When CoFe₂Ge(110) surface (F4̄3m) (film thickness 4.0 Å) is calculated with DFT-r2SCAN, the electron work function is 4.6 eV.